formula & space group & system & method & remark & result \\
\hline
Sn1 Ta1 Te6 Zr1 & P3m1 & - & rVV10 & - & lowest optical-branch frequency at the BZ center (negative for an imaginary mode) 16.30 1/cm \\
Au3 Ca1 Ti2 & P4/mmm & - & DFT (PBEsol) & - & K0 108 GPa \\
B3 In1 N4 & Cm & - & MS1 & - & CBM effective mass 0.38 m0 \\
Y3 Zr1 & Pm-3m & - & DFT-LDA & - & formation energy from the elements 0.08 eV/atom \\
Cs2 In1 S4 Sc1 & P-3m1 & - & DFT-LDA & - & formation energy from the elements -1.46 eV/atom \\
Co1 Pt1 Se4 & P2/m & uniaxial [010] strain of +1.5% & r2SCAN+rVV10 & - & lowest optical-branch frequency at the BZ center (negative for an imaginary mode) 114.7 1/cm \\
Au1 Cu1 O4 Pb2 & P4/mmm & - & r2SCAN meta-GGA & - & volume 15.4 Å³/atom \\
Na2TiCrSe4 & P2/m & - & DFT (PBEsol) & - & K0 51 GPa \\
Cu2 Ge1 S3 Te1 Zn1 & Cm & applied [001]–[010] shear of +3% & HISS+SOC & - & calculated energy band gap 1.73 eV \\
Hf2NS & P63/mmc & - & HSE06 hybrid DFT & doubtful: it includes the strain energy of another functional's geometry & formation energy from the elements -1.57 eV/atom \\
Ca1 Ga1 Ir2 Y1 & Imm2 & - & optB88-vdW & - & calculated energy band gap 0.00 eV \\
Hg1 Sc2 Se2 Te2 & C2 & lattice parameters set to HgGa2Se2Te2 values & DFT (PBEsol) & - & calculated minimum vertical band gap 1.312 eV \\